Calculated properties

With ωB97M-V//ωB97X-D3(BJ), we obtain for the gas-phase dissociation WH6⁻ → WH5⁻ + H (remark: not checked against measurements) a dissociation energy at 0 K of 2.78 eV. With ωB97M-V//ωB97X-D3(BJ), we obtain for the gas-phase dissociation AlCl(NMe2)2⁻ → AlCl(NMe2)⁻ + NMe2 (remark: not checked against measurements) a dissociation energy at 0 K of 2.23 eV. With ωB97M-V//ωB97X-D3(BJ), we obtain for the reaction ZnCl(OH)⁺(g) → Zn(OH)⁺(g) + Cl(g) (remark: not checked against measurements) a dissociation energy at 0 K of 2.05 eV. With ωB97M-V//ωB97X-D3(BJ), we obtain for the NCO⁻ + BCl2 fragmentation channel of gas-phase BCl2(NCO)⁻ (remark: not checked against measurements) a dissociation energy at 0 K of 2.70 eV. Calculations on the gas-phase dissociation Ru(Me-amd)(CO)⁻ → Ru(CO) + Me-amd⁻ (Me-amd: N,N'-dimethylacetamidinato) with ωB97M-V//ωB97X-D3(BJ) (remark: not checked against measurements) yield a dissociation energy at 0 K of 2.64 eV. Calculations on the gas-phase dissociation W(CF3)F5⁻ → W(CF3)F4⁻ + F with ωB97M-V//ωB97X-D3(BJ) (remark: not checked against measurements) yield a dissociation energy at 0 K of 5.09 eV. With ωB97M-V//ωB97X-D3(BJ), we obtain for the gas-phase dissociation Ni(MeCp)F⁺ → Ni(MeCp)⁺ + F (remark: not checked against measurements; spin-contaminated; a ground state's spin is unsure) a dissociation energy at 0 K of 3.58 eV. With ωB97M-V//ωB97X-D3(BJ), we obtain for the gas-phase dissociation TeMe(SiH3)⁻ (in loosely held pieces) → TeMe⁻ + SiH3 (remark: not checked against measurements) a dissociation energy at 0 K of 1.18 eV. Calculations on the gas-phase dissociation PH2I⁻ → PHI + H⁻ with ωB97M-V//ωB97X-D3(BJ) (remark: not checked against measurements) yield a dissociation energy at 0 K of 3.70 eV. Calculations on the gas-phase dissociation C2F5CN⁺ (much stretched) → CF2CN + CF3⁺ (parent molecule: pentafluoropropionitrile) with ωB97M-V//ωB97X-D3(BJ) (remark: not checked against measurements; DFT may falsely share the charge between the ion's pieces) yield a dissociation energy at 0 K of 0.39 eV. With ωB97M-V//ωB97X-D3(BJ), we obtain for elimination of a neutral O atom from the gas-phase CF3NO⁺ cation, with rearrangement of the resulting CF3N⁺ (parent molecule: trifluoronitrosomethane) (remark: not checked against measurements) a dissociation energy at 0 K of 6.27 eV. With ωB97M-V//ωB97X-D3(BJ), we obtain for ZrF2Cl2⁻(g) → ZrFCl2(g) + F⁻(g) (remark: not checked against measurements) a dissociation energy at 0 K of 4.40 eV.